First-principles data

According to r²SCAN+rVV10 with HSE06 band edges, a vertical GeSe/WSe$_{2}$ heterostructure of monolayers has a barrier height for electrons going from WSe$_{2}$ to GeSe of 0.380 eV. According to DFT (r2SCAN), a Sr$_{5}$Ge$_{3}$/Ge(110) Schottky junction has an interfacial energy per unit area (γ$_{int}$) of 0.28 J/m². At the hybrid DFT (HSE06) level, P incorporated on the N sublattice at the Al$_{0.25}$Ga$_{0.75}$N-on-GaN(0001) interface (areal density 2.85 × 10¹⁴ cm⁻²) shows a dopant energy at the interface relative to that in bulk GaN of -0.02 eV, a dopant energy at the interface relative to that in bulk Al$_{0.25}$Ga$_{0.75}$N of -0.31 eV, a partition energy in Al$_{0.25}$Ga$_{0.75}$N relative to GaN of 0.29 eV and a band offset shift (Al$_{0.25}$Ga$_{0.75}$N − GaN) of -0.20 eV. According to r²SCAN+rVV10, Mo(110) deposited on WO$_{2}$(100) has an interface separation energy of 2.81 J/m², a work of adhesion (lesser of the work of separation and twice the metal surface energy) of 2.81 J/m², an equilibrium contact angle of 100 ° and a vertical distance across the interface of 1.82 Å. At the r²SCAN+rVV10 level, a cubic BaMoO$_{3}$(100)/tetragonal Ba$_{2}$SnO$_{4}$(001) stack (remark: this method failed a lab check: work of separation) shows a work of separation per unit area of 2.86 J/m². According to r²SCAN+rVV10, a monoclinic PbTi$_{3}$O$_{7}$(001)/orthorhombic AgCuS(001) stack has a work of separation per unit area of 0.84 J/m² and a shortest nearest-neighbor distance across the interface of 1.99 Å. At the r²SCAN+rVV10 level, an orthorhombic BaGeO$_{3}$(001)/rhombohedral Bi$_{2}$Te$_{3}$(0001) stack shows a work of separation per unit area of 0.27 J/m², a shortest nearest-neighbor distance across the interface of 3.20 Å and a dipole potential step across the interface of -0.26 eV. According to r²SCAN with HSE06 band edges, a Ni$_{2}$P/InAlAs$_{2}$(001) Schottky junction (remark: this method failed its lab check) has a barrier height Φ$_{Bn}$ of 0.72 eV and a barrier height Φ$_{Bp}$ of 0.64 eV. According to r²SCAN+rVV10, Cu$_{3}$Au(111) deposited on Mo-terminated Mo$_{2}$B(001) has an interface separation energy of 3.89 J/m², a work of adhesion (lesser of the work of separation and twice the metal surface energy) of 3.26 J/m², an equilibrium contact angle of 0 ° and a vertical distance across the interface of 2.20 Å. At the DFT (r2SCAN) level, a Pt$_{3}$Pb/diamond(001) Schottky junction shows an interfacial energy per unit area (γ$_{int}$) of 3.55 J/m². According to r²SCAN+rVV10 with HSE06 band edges, a cubic CaTe(100)/hexagonal LiO(10$\bar{1}$2) junction has a barrier height for holes going from CaTe to LiO of 0.21 eV and a barrier height for electrons going from LiO to CaTe of -2.13 eV. According to r²SCAN with HSE06 band edges, a TiZn$_{3}$/In$_{2}$AsP(001) Schottky junction (remark: this method failed its lab check) has a barrier height Φ$_{Bn}$ of 0.05 eV and a barrier height Φ$_{Bp}$ of 0.70 eV. According to DFT (r2SCAN), a ScIr$_{2}$/AlGaN$_{2}$(000$\bar{1}$) Schottky junction has an interfacial energy per unit area (γ$_{int}$) of 1.63 J/m². According to r²SCAN+rVV10 with HSE06 band edges, Au(111) deposited on ZnO(10$\bar{1}$0) has a barrier height Φ$_{Bn}$ of 0.68 eV. As measured, Au on ZnO has a Schottky barrier for electrons of 0.66 eV (single crystal, (0001) face, N-doped ZnO, organic clean, air-exposed). At the r²SCAN+rVV10 level, an orthorhombic CoGe$_{2}$(201)/rhombohedral Ba$_{3}$As$_{2}$O$_{8}$(01$\bar{1}$2) stack (remark: this method failed a lab check: work of separation) shows a work of separation per unit area of 0.60 J/m². According to r²SCAN+rVV10 with HSE06 band edges, an orthorhombic Sb$_{2}$S$_{3}$(100)/chalcopyrite MgGeP$_{2}$(001) junction has a barrier height for holes going from Sb$_{2}$S$_{3}$ to MgGeP$_{2}$ of -0.24 eV and a barrier height for electrons going from MgGeP$_{2}$ to Sb$_{2}$S$_{3}$ of -0.54 eV.